Simulation summary

orthorhombic YAl2Sn2 in No. 63, Sn-119 Mossbauer data; r2SCAN; mean isomer shift against CaSnO3 or SnO2 2.25 mm/s
rhombohedral La4PTe3 in No. 166; r2SCAN+rVV10; energy of formation -1.87 eV per atom
monoclinic Li2In2SiS6 in No. 9; HSE06; calculated band gap 3.26 eV [lab value: band gap = 3.61 eV]
orthorhombic La2InAl5 in No. 38; r2SCAN; elastic constant (C44) 17.7 GPa; elastic constant (C55) 63.6 GPa; elastic constant (C66) 58.8 GPa
cubic TiFe22B6 in No. 225; r2SCAN; states at the Fermi level 0.49 per eV per atom
orthorhombic Ta2NbIr in No. 40; r2SCAN; permittivity at 633 nm (ε1) 3.1; permittivity at 633 nm (ε2) 39
Cs3PmBi2Te6 in C2/m; r2SCAN+rVV10 (remark: 4f levels left out); calculated least direct gap 2.16 eV
monoclinic KVP2S7 in No. 5; r2SCAN; electron density of states mass 8.5 m_e; effective density of conduction states at 300 K 6.2e+20 per cm³; distance to the next conduction band of its spin 1.02 eV; hole mass 8.6 m_e; hole density of states mass 5.5 m_e; effective density of valence states at 300 K 3.3e+20 per cm³